formula, space group, case, theory, remark, theoretical band gap [eV]
Ga0.938Cu0.062N, P63mc, random alloy, DFT-HSE06, -, 0.9
SrTe2F10, C2/c, -, r²SCAN+rVV10, -, 5.6
CuAsO4, C2/m, -, r²SCAN+rVV10, -, 0.8
CdTeSe (62.9% Se), F-43m, random substitutional alloy, DFT-HSE06, -, 1.4
BaTeS3, Pnma, -, r²SCAN+rVV10, -, 2.1
CuIn0.5Ga0.5Se2, I-42d, random substitutional alloy, DFT-HSE06, -, 1.0
HfSe1.125S1.875, P2_1/m, random substitutional alloy, DFT-HSE06, -, 1.7
AgCuSnTe3, P2_1/m, -, r²SCAN+rVV10, -, 0.0
GdHBr2, P6_3/mmc, -, r²SCAN+rVV10, -, 3.3
Ni0.5Cu0.5WO4, P2/c, random substitutional alloy, DFT-HSE06, -, 3.1
Cu2ZnGeS2.5Se1.5, I-42m, random alloy, DFT-HSE06, -, 1.3
BeTeS (3.1% S), F-43m, random substitutional alloy, DFT-HSE06, -, 2.7
Ag2Al2Se3S, C2, -, DFT-r2SCAN, -, 2.0
(Sb0.625In0.375)2S3, Pnma, random substitutional alloy, DFT-HSE06, "The cell didn't keep the structure that is given, since its atoms moved up to 1.2 Å from their sites, so its values are those of a distorted form", 1.7
PtV2Se6, C2/m, -, r²SCAN+rVV10, -, 0.0
Y2NBr3, C2/m, -, r²SCAN+rVV10, -, 2.1